Calculated properties

fluorinated wz-ZnO(101̄0) (11.9 F/nm²) with adsorbed TiCl₄, molecular adsorption, coverage 0.75 nm⁻² by ωB97M-V//r2SCAN+rVV10 (remark: not checked against measurements; partly dissociated, with a bond stretched by over 18%; the surface is metastable, as it has a lower form; at best metastable, as a reacted form is lower in r2SCAN+rVV10; a bond of the surface opens) => adsorbate binding energy Eb (more negative = stronger binding) -1.83 eV
GaH₂Br → GaHBr + H (gas phase) by ωB97M-V//ωB97X-D3(BJ) (remark: not checked against measurements) => dissociation energy at 0 K 3.28 eV
Ta_6 on the α-cristobalite SiO₂(101) surface, surface F concentration 4.9 nm⁻² by r2SCAN+rVV10 (remark: this method missed its lab check; reactions weren't searched for, so a lower one may exist) => energy of the surface-bond-breaking configuration relative to the lowest-energy intact configuration -2.37 eV
gas-phase fragmentation reaction [SeH(SH)]⁺ → [SH]⁺ + SeH by ωB97M-V//ωB97X-D3(BJ) (remark: not checked against measurements) => dissociation energy D_0 3.94 eV
4H-SiC, Cr atom occupying a Si lattice site (Cr_{Si}), 4H polytype, charge -1, spin 3/2, on the quasi-cubic site of Si, about Cs symmetry, nucleus: Cr with 4 C at 2.00 to 2.03 Å, part of the defect and with the most spin by r2SCAN on HSE06 geometries (remark: not checked against measurements) => nuclear quadrupole coupling e²qQ/h of ⁵³Cr 28.9 MHz
gaseous TaCl4(NH2)⁻, doublet, anion of: amidotetrachlorotantalum by ωB97X-D3(BJ) => ZPE 0.832 eV, smallest harmonic wavenumber 77 1/cm, max. harmonic vib. freq. 3650 1/cm
amorphous oxide with a metal composition of In:Ga:Zn = 5:1:6, O atom (of a hydroxyl; neighbours Zn at 2.07 Å (which has 4 O), Zn at 2.11 Å (4 O), In at 2.23 Å (5 O); H at 0.992 Å; 0.99 Å from the defect) at interstitial H (charge -1; as a hydroxyl; nearest metals Zn at 2.1 Å, In at 2.4 Å, Zn at 2.5 Å, Zn at 2.6 Å and Zn at 2.9 Å) by HSE06 on r2SCAN geometries (remark: such values missed their lab check; a learned potential made the glass; the structure isn't a minimum in HSE06; it may ionize in a larger cell; metals trap two of the electrons, and in HSE06 such forms are almost never as stable as charge +1; includes a lasting rearrangement of the glass) => electric quadrupole coupling constant C_Q of the O-17 nucleus -4.26 MHz, ηQ 0.44
amorphous WO₃ slab with a surface OH density of 4.1 per nm², modeling the native oxide on tungsten, MoOF4 adsorbed, in-plane cell area 1.46 nm² by r2SCAN+rVV10 (remark: not checked against measurements; one patch of a glass that a learned potential made) => ΔE_ads for the molecularly adsorbed state (negative = stable) -1.05 eV
Si(100)-(2×1) with 0.5 ML OH and 0.5 ML H, one of each per dimer, every OH on the same side of the dimer row, reaction O-H* + O-Si(SiCl3)Cl2* → (O)2Si(SiCl3)Cl* + HCl (later ligand exchange; following O-H* + Si2Cl6 → O-Si(SiCl3)Cl2* + HCl; the grafted Si is bonded to one O of the surface; SiCl3 = trichlorosilyl), in-plane supercell area 1.18 nm² by HSE06-D3(BJ)//r2SCAN+rVV10 (remark: not checked against measurements) => reaction energy to separated products at the most favorable site found 0.52 eV
reaction MoO(Cp)* → MoO* + (Cp)* on Mo(321) by r2SCAN+rVV10//rev-vdW-DF2 (remark: this method puts whole depositions too far uphill) => ΔE_rxn (species adsorbed separately) -0.42 eV
TiF₄ adsorbed on the Ru(0001)(2×2)-O surface with O in hcp hollows at 1/4 ML, molecular adsorption, coverage 0.99 nm⁻² by vdW-DF2 (remark: not checked against measurements; a bond of the surface opens) => adsorbate binding energy Eb (more negative = stronger binding) -0.59 eV
Al₃Sc (L12, Cu3Au structure type), Σ5 (210)[001] symmetric tilt GB, P on Sc site, substitutional at the most open Sc site, one solute per 1.12 nm² by DFT-r2SCAN (remark: not checked against measurements; the solute relaxes over 1 Å off that site) => segregation energy E_seg (zero: solute substituting in bulk Al₃Sc, negative: bound) -1.17 eV
Cu(acac)2 adsorbed on Al-terminated θ-CuAl2(001) precovered with 10.9 O per nm², 1.83 nm² cell, acac: acetylacetonate by rev-vdW-DF2 (remark: this method missed its lab check on clean surfaces; the surface itself rearranges; the layer rearranges into a lower form than its reference; an adsorbed state may be short-lived; it may split as it lands; a bond is so stretched that an adsorbate may be little more than its pieces; it binds differently on the clean surface) => adsorption energy penalty vs. the clean surface (positive = weaker binding) 0.30 eV
dissociation of surface-bound cyclo[CH₂CH₂CH₂CH₂CH₂] into cyclo[CH₂CH₂CH₂CH₂CH]* and H* on NiSi₂(111) terminated by Si by harmonic transition-state theory on r2SCAN+rVV10//rev-vdW-DF2 (remark: the same calculation in rev-vdW-DF2 missed its lab check on barriers) => 200 °C forward rate constant, log10(k/s⁻¹) -1.3, 300 °C forward rate constant, log10(k/s⁻¹) 0.9, 400 °C forward rate constant, log10(k/s⁻¹) 2.5, log10 of the reverse reaction rate per site in s⁻¹ at unit coverages and 300 °C -4.2, base-10 logarithm of the reactive sticking coefficient at 300 °C -11.6
amorphous InGaZnO4, O atom (neighbours Ga at 1.93 Å (which has 5 O), Zn at 1.93 Å (5 O), Zn at 1.96 Å (3 O), In at 2.54 Å (6 O); 2.88 Å from the defect) at interstitial H (charge -1; as H on metal; nearest metals Zn at 1.6 Å, Zn at 1.7 Å, In at 3.2 Å, In at 3.2 Å and Ga at 3.3 Å) by r2SCAN ΔSCF (remark: not checked against measurements; a learned potential made the glass; usually not the lowest form at this charge; without the cell's charged background, about 0.2 eV higher per unit of positive charge) => O 1s BE shift vs. mean O BE of the defect-free film -0.31 eV
AlB2 (P6/mmm) by r2SCAN + Boltzmann transport (remark: this method missed its lab check) => a-axis phonon-limited resistivity at 295 K 4.08 uOhm cm, ρph along the c axis at 295 K 3.44 uOhm cm, average electrical resistivity over crystal directions at 295 K, phonon scattering only 3.84 uOhm cm